Calculated properties

Within DFT-LDA, D03 Cu3Sn (3 GPa) (remark: doubtful: it includes the strain energy of another functional's geometry) is found to have an enthalpy relative to the Pmmn structure of 63.94 meV/atom.